{"formula": "an extra Ag atom in amorphous Si3N4", "case": "charge +2, mean over cells' lowest sites", "xc": "r2SCAN", "remark": "this method missed its lab check; a learned potential made the glass; charge or spin leaves the guest in some cells; the guest binds to a flaw of the glass in some cells", "separation of the silver atom from its closest neighbor [angstrom]": 2.23}
{"formula": "CdTe", "sg": "F-43m", "case": "silver interstitial at the Cd-core 30-degree Shockley partial, Burgers vector 1/6⟨112⟩, line along ⟨110⟩, glide plane (111), core structure: glide set, unreconstructed, one defect per 18.5 Å of line", "xc": "r2SCAN", "Ag nearest-neighbour distance at the dislocation core (q = +1) [angstrom]": 2.87, "Löwdin charge on Ag at the dislocation core in charge state +1 [e]": 0.49, "distance of the lowest-energy site from the dislocation core centre, charge state +1 [angstrom]": 6.7, "percentage excess in Voronoi volume, in the pristine core, at its preferred site in charge state +1 [%]": 1.6}
{"formula": "Si", "sg": "Fd-3m", "case": "Ag_Si at a Lomer edge dislocation, Burgers vector 1/2⟨110⟩, line along ⟨110⟩, glide plane (001), core structure: 5/7 ring, one defect per 15.4 Å of line", "xc": "r2SCAN", "remark": "the crystal between the cell's cores is strongly sheared", "d_min(Ag–X) in bulk, X = any neighboring atom, charge state 0 [angstrom]": 2.46, "Löwdin charge of Ag in the bulk, charge state 0 [e]": 0.69, "local magnetic moment of Ag in the bulk host, charge state 0 (Hirshfeld partitioning) [Bohr magnetons]": 0.48, "ΔV_rel (bulk, q = 0) [Å3]": 4.9}